DFT results

gas-phase reaction TiCp2Cl2 + H2 → TiCpHCl2 + CpH | ωB97M(2)//PBE0-D3(BJ) (remark: not checked against measurements) | activation enthalpy at 298 K (one step, from separated reactants): 202.8 kJ/mol
protolytic elimination of HI from NbI$_5$ + HCOOH to form Nb(HCOO)I$_4$ in the gas phase | ωB97M-V//ωB97X-D3(BJ) (remark: this method missed its lab check on activation energies) | activation enthalpy at 298 K (from separated reactants, singlet path): -13.8 kJ/mol
gas-phase reaction Lu(OiPr)3 → Lu(OH)(OiPr)2 + propene | PBE0-D3(BJ) (remark: not checked against measurements) | activation enthalpy at 298 K (one step): 268.7 kJ/mol | activation entropy at 298 K and 1 bar (one step): -14 J/(mol K)
the gas-phase insertion SiH2Cl2 + SiCl2 → SiH2ClSiCl3 | CCSD(T)//ωB97X-D3(BJ) (remark: the same calculation in ωB97M-V missed its lab check on activation energies) | activation enthalpy at 298 K (from separated reactants, singlet path): 47.4 kJ/mol